At the DFT (r2SCAN) level, Ti5CN4 (I4/m) shows a DOS within ~0.2 eV of EF of 0.387 states/eV per atom.
According to DFT (PBEsol), InGaAl2P4 (P3m1) (P3m1 order with 10% unlike pairs) has a mean atomic volume of 21.5 Å^3/atom.
According to PET-OMat-S (machine-learned potential), cubic SrSnO3 (Pm-3m) has a bulk modulus B of 142 GPa.
According to DFT (PBEsol), klockmannite CuSe (P63/mmc) (+3% biaxial strain in the (0001) plane) has a lattice parameter a of 4.079 Å, a length of lattice vector c of 16.98 Å, a D_calc of 5.804 g/cm³, a mean nearest-neighbor separation of 2.400 Å, a shortest Cu–neighbor distance in the first coordination shell of 2.355 Å and a longest Cu–neighbour distance in the first coordination sphere of 2.438 Å. Experimentally, unstrained CuSe (klockmannite, P63/mmc) has a density of 5.99 g/cm³ (natural mineral). Experimentally, unstrained CuSe (klockmannite, approximately B18 type, P63/mmc) has a = 3.94, c = 17.25 Å (subcell; superstructure a'=12a).
At the optB88-vdW level, ordered TiVS3.5Se0.5 (Pm) shows a magnetic moment per atom of 0.11 μ_B/atom.
According to PBE+D3(BJ), HfSnS2Se2 (P2/m) (+0.5% biaxial strain in the (100) plane) has a density of states at the Fermi level of 0.141 states/eV per atom, an E(ε) − E(0) of 0.471 meV per atom and an average in-plane stress (tensile positive) of 0.611 GPa.
According to LDA (VWN), Sr2ZrSnO6 (I4/m) (+1.6% uniaxial strain along [001]) has a calculated band gap Eg of 3.95 eV.
At the optB88-vdW level, Hf2GeO6 (P-3m1) shows a directional harmonic mean hole mass ⟨1/mh*⟩⁻¹ of 1.020 m_e.
According to DFT (PBEsol), ZnSO4 (F-43m) (at 6 GPa) (remark: without LO-TO splitting) has an ω_max(Γ) of 1212 cm⁻¹.
At the GW (G0W0 from PBE) level, CsLiSnN2 (P-4m2) shows a calculated direct band gap of 1.423 eV.
At the DFT (r2SCAN) level, Pt (Fm-3m) (-1.5% biaxial strain in the (001) plane) shows a DOS within ~0.2 eV of EF of 1.737 states/eV per atom, a mean Fermi speed of 4.226 10⁵ m/s, an E(ε) − E(0) of 4.780 meV per atom and an average in-plane stress (tensile positive) of -3.602 GPa.
According to PET-OMat-S (machine-learned potential), CoNiSi2 (P4/mmm) (-2.4% biaxial strain in the (100) plane) has a softest optical mode frequency at q = 0 (negative if unstable) of 108.4 cm⁻¹.